an O vacancy with added H near the interface of amorphous HfO2 on amorphous SiO2, 2.0 Å into the amorphous HfO2 from interface 1
functional: HISS
remark: one site in one model; a metastable level in HSE06; the passivant doesn't stay bonded at the defect; a nearby site is lower; a lower state of another sort isn't counted; includes a wider rearrangement of the stack; the same calculation in HSE06 missed its lab check
transition level above valence band of amorphous HfO2 (+3/+2): 4.68 eV